{"formula": "MnFe", "sg": "Pmmn, #59", "xc": "r²SCAN", "C44 [GPa]": 48.8, "C55 [GPa]": 123, "C66 [GPa]": 137}